First-principles data

huntite-type HoAl3(BO3)4 was studied in r2SCAN (remark: 4f levels left out), where its gap slope with pressure equals 11.8 meV/GPa, its computed gap slope with log volume equals -2.33 eV, its computed least direct gap slope with log volume equals -2.30 eV and its hydrostatic bulk modulus equals 198 GPa.

Within r2SCAN, KLi6TaO6 (R-3m) is found to have a gap slope with pressure of 21.2 meV/GPa, a computed gap slope with log volume of -2.19 eV, a computed least direct gap slope with log volume of -2.28 eV and a hydrostatic bulk modulus of 103 GPa.

C14H14CoN2O4 (P-1, no. 2) was studied in r2SCAN+rVV10, where its gap slope with pressure equals -24.7 meV/GPa, its computed gap slope with log volume equals 0.35 eV, its computed least direct gap slope with log volume equals 0.34 eV, its log moment slope with log volume equals -0.01 and its hydrostatic bulk modulus equals 14.3 GPa.

Within r2SCAN+U, NiAl2O4 (Imma, no. 74) is found to have a gap slope with pressure of -3.2 meV/GPa, a computed gap slope with log volume of 0.67 eV, a computed least direct gap slope with log volume of 0.71 eV, a log moment slope with log volume of 0.06 and a hydrostatic bulk modulus of 207 GPa.

GaPOSe3 (P1, no. 1) was studied in r2SCAN, where its gap slope with pressure equals -76.3 meV/GPa, its computed gap slope with log volume equals 1.68 eV, its computed least direct gap slope with log volume equals -0.10 eV and its hydrostatic bulk modulus equals 22.0 GPa.

Within r2SCAN, Sr3B2N4 (Pm-3m, no. 221) is found to have a gap slope with pressure of 40.8 meV/GPa, a computed gap slope with log volume of -3.15 eV and a hydrostatic bulk modulus of 77.2 GPa.

LiPbF3 (R3c) was studied in r2SCAN, where its gap slope with pressure equals -58.2 meV/GPa, its computed gap slope with log volume equals 2.40 eV, its computed least direct gap slope with log volume equals 2.40 eV and its hydrostatic bulk modulus equals 41.3 GPa.

Ca3Co(CN)3 (P63/m, no. 176) was studied in r2SCAN, where its gap slope with pressure equals 0.3 meV/GPa, its computed gap slope with log volume equals -0.02 eV, its computed least direct gap slope with log volume equals -1.58 eV and its hydrostatic bulk modulus equals 76.1 GPa.